r2SCAN ΔSCF on HSE06 geometries predicts that a Ga atom (bonded to 3 O at 1.87 to 1.96 Å and 1 Zn at 2.45 Å; 1.5 Å from the defect's centre; 0.5 Å into the amorphous InGaZnO4 from the interface) at an O vacancy (charge 0; 0.2 Å into the amorphous InGaZnO4 from the interface) in a stack of amorphous Al2O3 on an amorphous InGaZnO4 substrate (remark: atoms' shifts narrowly missed their lab check; one small model of the interface) has a ΔEB(Ga 2p) referenced to the average line position inside the a-InGaZnO4 layer without the defect of -0.87 eV.
RPBE on rescaled r2SCAN geometries gives (111) cleavage with Ni replacing Co atoms at the fracture plane in cobalt disilicide (space group Fm-3m, no. 225) (C1 fluorite type, Ni density 2.05 nm⁻² (1/4 planar primitive cells), cell kept neutral, split between atomic planes 1.53 Å apart, Si as the outermost layer on each side) (remark: not checked against measurements) an E_seg per Ni atom (bulk → relaxed cleavage surface, negative values weaken cohesion) of -0.11 eV, a relative change in relaxed work of separation with respect to the pure crystal of -1.4 % and a relaxed W_sep (total for the two surfaces) of 2.59 J/m2.
rev-vdW-DF2 gives atomic Cl adsorbed on Si-terminated tetragonal MoSi2(112) precovered with 16.9 F per nm² (1.24 nm² cell) (remark: the surface itself rearranges; the layer rearranges into a higher form than its reference, and a lower one may exist; the layer has a lower arrangement that the search missed; may include a further rebuilding of the surface) a net atoms-in-molecules (AIM) charge of the adsorbate of -0.66 e, a change in work function due to adsorption of 0.07 eV and a highest-frequency harmonic mode of the adsorbate of 349 cm-1.
RPBE on r2SCAN geometries predicts that Be solute in ruthenium monosilicide (space group Pm-3m, no. 221) (chemical potentials bounded by the elemental phases or spontaneous vacancy formation, competing compounds not considered) (remark: the same calculation in r2SCAN missed its lab check; may not be converged with the cell's size; this route is in doubt) has an equilibrium activation energy for diffusion by the Si vacancy mechanism, relative to its most stable site (Ru-rich limit) of 2.09 eV and a Q (V_Si mechanism, equilibrium, Si-rich, from the most stable site) of 2.56 eV.